DFT results

crystal, system, theory, remark, result
"α-quartz SiO₂(0001) bearing 9.7 nm⁻² geminal silanols, OH-to-F exchanged at 6.3 nm⁻²", "one impact of a neutral 25 eV Ar atom, incident along the normal, aimed at a point 0.1 Å from the highest Si atom, on a line that passes 1.10 Å from F 0.1 Å above the top and 1.50 Å from O 0.4 Å below the top, slab at 0 K", r2SCAN molecular dynamics, "one trajectory, not a mean", "greatest depth of the Ar (below the host's highest atom, negative above it) -0.33 Å; closest approach of the projectile to any F atom 1.73 Å; closest approach of the projectile to any H atom 2.04 Å; closest approach of the projectile to any O atom 1.93 Å; closest approach of the projectile to any Si atom 1.72 Å"
free-standing SLG, "one impact of a neutral 50 eV Ar atom, impacting along the normal, in-plane distances 1.10 Å and 1.11 Å from two uppermost C atoms, at 0 K", r2SCAN molecular dynamics, "one trajectory, not a mean", "greatest depth of the Ar (below the host's highest atom, negative above it) 0.77 Å; closest approach of the projectile to any C atom 1.59 Å; greatest recoil energy of any of the slab's C atoms 4.73 eV"
"half-monolayer O on Mo(110), (2×1) structure with O in threefold-coordinated hollow sites", "one impact of a neutral 35 eV Ar atom, normal incidence, aimed 0.1 Å from the middle of the widest gap between the top atoms, path passing 1.57 Å from Mo 0.1 Å below the top and 1.60 Å from Mo 0.1 Å below the top, slab at 0 K", r2SCAN molecular dynamics, "one trajectory, not a mean", "greatest depth of the Ar (below the host's highest atom, negative above it) 0.66 Å; closest approach of the projectile to any Mo atom 1.75 Å; closest approach of the projectile to any O atom 2.65 Å; greatest recoil energy of any of the slab's Mo atoms 5.69 eV; greatest recoil energy of any of the slab's O atoms 0.55 eV"
reconstructed adsorbate-free β-Si₃N₄(0001), "one impact of a neutral 25 eV Ar atom, perpendicular impact, aimed 0.67 Å laterally from a N atom lying 0.5 Å beneath the top and 1.64 Å from a Si atom 0.9 Å beneath the top, 0 K slab", r2SCAN molecular dynamics, "one trajectory, not a mean", "greatest depth of the Ar (below the host's highest atom, negative above it) 1.06 Å; closest approach of the projectile to any N atom 1.72 Å; closest approach of the projectile to any Si atom 2.10 Å; greatest recoil energy of any of the slab's Si atoms 2.16 eV; greatest recoil energy of any of the slab's N atoms 5.03 eV"
bare m-HfO₂(-111) surface, "one impact of a neutral 25 eV Ar atom, 75° off-normal incidence, trajectory 1.67 Å from Hf 0.9 Å beneath the top and 1.94 Å from O 0.4 Å beneath the top, 0 K substrate", r2SCAN molecular dynamics, "one trajectory, not a mean", "greatest depth of the Ar (below the host's highest atom, negative above it) -1.05 Å; closest approach of the projectile to any Hf atom 2.10 Å; closest approach of the projectile to any O atom 2.19 Å"
rearranged form of amorphous Al2O3 with F, "one impact of a neutral 35 eV Ar atom, incident along the normal, aimed at a point 0.1 Å from the highest Al atom, on a line that passes 0.84 Å from F 1.3 Å above the top and 0.10 Å from Al at the top, slab at 0 K", r2SCAN molecular dynamics, "one trajectory, not a mean; a learned potential made the glass", "greatest depth of the Ar (below the host's highest atom, negative above it) -1.07 Å; closest approach of the projectile to any Al atom 1.67 Å; closest approach of the projectile to any F atom 1.56 Å; closest approach of the projectile to any O atom 1.97 Å; greatest recoil energy of any of the slab's Al atoms 6.05 eV; greatest recoil energy of any of the slab's O atoms 2.73 eV"